GGA-PBEsol gives PbZrF6 [Fm-3m] a cell volume per atom of 22.1 A^3/atom. r²SCAN predicts that a (001)-oriented Mn$_{6}$Co$_{5}$Pt surface [Immm] (6.1 Å thick film) has an electron work function of 4.40 eV. PET-OMAD-S (machine-learned potential) gives Pt$_{2}$Te$_{3}$Se [Pmc2$_{1}$] a cell volume per atom of 23.5 A^3/atom. HISS predicts that a (010)-oriented CsAuSe$_{3}$ surface [C2/c] (13.1 Å thick film) (remark: doubtful: it includes the strain energy of another functional's geometry) has a surface energy of 0.12 J/m².